First-principles data

PBEsol gives diffusion of the pair of substitutional Ge and a vacancy on Al sites along the Σ5 (310)[001] symmetric tilt grain boundary in CsCl-type IrAl (remark: not checked against measurements) a segregation energy from the same defect in bulk IrAl (negative if bound) of -0.59 eV.